crystal & space group & case & theory & remark & result \\
\hline
surface reaction CH₃N(C)CH₃* + O* ⟶ CH₃N(C)CH₂* + OH* on the Ru(0001) slab & - & - & harmonic transition-state theory on rev-vdW-DF2 & this method missed its lab check on barriers & log10 of the forward rate constant in s⁻¹ at 200 °C, per site at unit coverages -3.5; log10 of the forward rate constant in s⁻¹ at 300 °C, per site at unit coverages -0.5; log10 of the forward rate constant in s⁻¹ at 400 °C, per site at unit coverages 1.5; log10 of the reverse rate constant in s⁻¹ at 300 °C, per site at unit coverages 5.4 \\
alpha-quartz SiO2 & P3221 & Ce on Si's site & DD-RSH-CAM & - & d_min(Ce–O), q = +2 1.96 Å; magnitude of the Ce displacement from its lattice site for defect charge +2 1.43 Å; d_min(Ce–O), q = +1 1.98 Å; magnitude of the Ce displacement from its lattice site for defect charge +1 1.39 Å; d_min(Ce–O), q = 0 2.03 Å; magnitude of the Ce displacement from its lattice site for defect charge 0 0.29 Å \\